Simulation summary

When tetrakis(dimethylamido)hafnium adsorbed on a full inhibitor layer of (dimethylamino)trimethylsilane (bound by SiMe3(NMe2) → SiC3H9* + C2H6N*; 1.2 per nm²), less one molecule per cell, on W(110)-(2×1)-O (0.5 ML, threefold hollow sites) (surface cell area 1.70 nm²) is calculated with transition-state theory on r²SCAN+rVV10 (remark: not checked against measurements; with estimated vibrations), the Arrhenius activation energy for molecular desorption (250 °C) is 2.81 eV, the log10 of the prefactor of molecular desorption in s⁻¹ at 250 °C is 24.1, the log10 k_des (k_des in s⁻¹) for desorption of the intact molecule at 150 °C is -9.4, the log10 k_des (k_des in s⁻¹) for desorption of the intact molecule at 250 °C is -3.0 and the log10 k_des (k_des in s⁻¹) for desorption of the intact molecule at 350 °C is 1.4.

We ran transition-state theory on HSE06-D3(BJ)//r²SCAN+rVV10 on the reaction Hf(NEtMe)4 → HfC12H32N4(H)* (in which the surface's O-H bond parts, with what it took from the surface in brackets; Hf(NEtMe)4 = tetrakis(ethylmethylamido)hafnium) at a full inhibitor layer of butylphosphonic acid (bound by BuPO3H2 + OH* → PC4H10O3* + H2O; 3.3 per nm²), less one molecule per cell, on amorphous HfO2 surface with an OH density of 6.7 nm⁻² (1.19 nm² slab cell, gas phase at 10 Pa) (remark: not checked against measurements; from a constrained structure, not a true saddle; one patch of a glass that a learned potential made; with estimated vibrations) and found that its lg(k_rev/s⁻¹), T = 250 °C is 6.8.

When tetrakis(dimethylamido)hafnium adsorbed on a full inhibitor layer of (dimethylamino)trimethylsilane (bound by SiMe3(NMe2) → SiC3H9* + C2H6N*; 1.1 per nm²) on Ru(0001) + (2×2)-O_hcp at θ = 1/4 (1.76 nm² slab cell, gas phase at 10 Pa) is calculated with transition-state theory on rev-vdW-DF2//r²SCAN+rVV10 (remark: not checked against measurements; with estimated vibrations), the common logarithm of the fraction of sites occupied by the intact molecule at equilibrium at 250 °C, disregarding reactions is -7.9.

We ran transition-state theory on r²SCAN+rVV10 on tricarbonyl(trimethylenemethane)ruthenium adsorbed on a full inhibitor layer of 1,3-diisopropylimidazol-2-ylidene (bound by IiPr → C9H15N2* + ½ H2; 1.7 per nm²) on clean TiN(100) (1.78 nm² slab cell, gas phase at 10 Pa) (remark: not checked against measurements; its electronic state is in doubt; with estimated vibrations) and found that its common logarithm of the fraction of sites occupied by the intact molecule at equilibrium at 250 °C, disregarding reactions is -6.8.

When the reaction C6H15Si* + H2O → C6H16OSi + H* at a full inhibitor layer of butyl(dimethylamino)dimethylsilane (bound by SiMe2(nBu)(NMe2) + H* → SiC6H15* + C2H7N; 2.1 per nm²) on amorphous SiO2 surface with an OH density of 4.1 nm⁻² (1.45 nm² slab cell, gas phase at 10 Pa) is calculated with transition-state theory on rev-vdW-DF2//r²SCAN+rVV10 (remark: r2SCAN+rVV10 missed its lab check on layers' densities and losses; a higher saddle may lie on the way; one patch of a glass that a learned potential made; the slab has a lower form), the log10(net TOF / s⁻¹) at 150 °C, without competing reactions is -11.5, the log10(net TOF / s⁻¹) at 250 °C, without competing reactions is -9.3, the log10(net TOF / s⁻¹) at 350 °C, without competing reactions is -7.7 and the log10(net TOF / s⁻¹) at 450 °C, without competing reactions is -6.6.

We ran optB88-vdW//r²SCAN+rVV10 on the reaction N-H* + Ru(EtCp)2 → N-Ru(EtCp)* + EtCpH (Ru(EtCp)2 = bis(ethylcyclopentadienyl)ruthenium) on F/NH-terminated amorphous Si3N4 (4.3 F nm⁻², 4.3 NH nm⁻²) (surface cell area 1.16 nm²) (remark: r2SCAN+rVV10 missed its lab check on barriers; crowded by its periodic images; its edge-sharing tetrahedra may be unusually reactive; one patch of a glass that a learned potential made; the slab has a lower form) and found that its Ea from the adsorbed state is 2.45 eV.

We ran transition-state theory on r²SCAN+rVV10 on H2O adsorbed on a full inhibitor layer of 3-hexyne (bound by hexyne + H* → C6H11*; 2.8 per nm²) on wurtzite CoO(0001) with 5.7 bridging OH per nm² (a model of native cobalt oxide) (surface cell area 1.40 nm²) (remark: this method missed its lab check on layers' densities and losses; includes a rearrangement of the surface) and found that its Arrhenius activation energy for molecular desorption (250 °C) is 0.83 eV, its log10 of the prefactor of molecular desorption in s⁻¹ at 250 °C is 17.2, its log10 k_des (k_des in s⁻¹) for desorption of the intact molecule at 150 °C is 7.2, its log10 k_des (k_des in s⁻¹) for desorption of the intact molecule at 250 °C is 9.2, its log10 k_des (k_des in s⁻¹) for desorption of the intact molecule at 350 °C is 10.4 and its log10 k_des (k_des in s⁻¹) for desorption of the intact molecule at 450 °C is 11.3.

We ran rev-vdW-DF2//r²SCAN+rVV10 on an inhibitor layer of pyridine (bound by pyridine → pyridine*) on Ru(0001) surface covered by disordered RuO2 with 3.8 OH/nm² (Ru native-oxide model) (surface cell area 1.57 nm²) (remark: r2SCAN+rVV10 missed its lab check on layers' densities and losses; its electronic state is in doubt; one patch of a glass that a learned potential made) and found that its incremental reaction energy per molecule from 0 to 0.6 molecules per nm² is -1.49 eV.